According to r2SCAN, Ga2Pd4Li3 (space group P-3m1, #164) has a reflectance (450 nm) of 51 %, a reflectance (550 nm) of 67 %, a reflectance (633 nm) of 73 % and a reflectance (650 nm) of 73 %. According to r2SCAN+rVV10, RhPd2Se6 (space group C2/m, #12) has an absorption of a small sphere in water (400 to 700 nm) of 14 μm²/μm³ and an absorption of a small sphere in water (700 to 1350 nm) of 4.4 μm²/μm³. At the r2SCAN+SOC level, NiCo8Zr3 (space group R3m, #160) shows an orbital moments (spins along c, Ni) of 0.026 μB and an orbital moments (spins along a, Ni) of 0.031 μB. According to r2SCAN, Sn4PdNi2 (space group R-3m, #166) has an interband ε2 (3 eV) of 14 and an interband ε2 (5 eV) of 7.8. At the r2SCAN+U level, W14Na5O44 (space group P-1, #2) shows an electrons per atom (filled shells, W 5d) of 3.0, a band centre from the Fermi level (filled shells, W 5d) of -6.93 eV, an electrons per atom (filled shells, O 2p) of 4.8 and a band centre from the Fermi level (filled shells, O 2p) of -5.38 eV. According to r2SCAN, Hg2CaCs3F9 (space group P-3m1, #164) has a hole mass (in the ab plane) of 2.8 m_e and a hole mass (along c) of 3.5 m_e. According to r2SCAN, Sn2La5Si (space group Pbam, #55) has a site moments (Sn) of -0.05 μB and a site moments (Si) of -0.07 μB. At the r2SCAN level, Sn3Pt2NiSc3 (space group P-62m, #189) shows an absorption of a small sphere in water (400 to 700 nm) of 12 μm²/μm³ and an absorption of a small sphere in water (700 to 1350 nm) of 3.7 μm²/μm³. At the r2SCAN level, Ga5Zn3Sr2 (space group Ibam, #72) shows a states at the Fermi level per eV per atom of its element (Sr 4d) of 0.33, a states at the Fermi level per eV per atom of its element (Zn 3d) of 0.013, a states at the Fermi level per eV per atom of its element (Ga 4s) of 0.041 and a states at the Fermi level per eV per atom of its element (Ga 4p) of 0.35. At the r2SCAN level, Pt2La7Ge2 (space group Imm2, #44) shows a net spin moment (with spin-orbit coupling) of 2.76 μB per formula unit. At the r2SCAN level, FeRuTe4 (space group P2/m) shows an elastic constant (C46) of 5.2 GPa. According to r2SCAN, Hf7Ba2O16 (space group R-3, #148) has an electron density of states mass of 4.5 m_e, an effective density of conduction states at 300 K of 2.4e+20 per cm³, a distance to the next conduction band of 0.49 eV, a hole mass of 3.6 m_e, a hole density of states mass of 4.2 m_e and an effective density of valence states at 300 K of 2.2e+20 per cm³. At the r2SCAN level, AgNiMg5 (space group P4/mmm, #123) shows an interband ε2 (0.5 eV) of 55, an interband ε2 (0.75 eV) of 46, an interband ε2 (1 eV) of 22, an interband ε2 (1.25 eV) of 15, an interband ε2 (1.5 eV) of 14 and an interband ε2 (2 eV) of 17. According to r2SCAN, CuPtCa (space group Imma, #74) has a width of hyperbolic range of 0.00 eV and a mean interband ε2 from 800 to 2500 nm of 38. According to r2SCAN, Co2ZrSiB (space group I4mm, #107) has a bulk modulus of 221 GPa. According to r2SCAN, U3Fe2Si7 (space group Cmmm) has a colour CIELAB (L*) of 77, a colour CIELAB (a*) of 1, a colour CIELAB (b*) of 4 and a colour CIELAB (C*) of 4.